{"formula": "3C-silicon carbide", "sg": "F-43m", "case": "Ag_Si center, 3C polytype, charge +1, spin 1, about C3v symmetry, nucleus: C with 3 Si at 1.85 to 1.88 Å and 1 Ag at 2.13 Å, with the most spin, mean of 3 alike", "xc": "PBEsol on HSE06 geometries", "isotropic HFCC for ¹³C [MHz]": 12.7, "b(¹³C) (where A∥ = a + 2b) [MHz]": 14.4, "Voronoi spin population of the atom [electrons]": 0.326}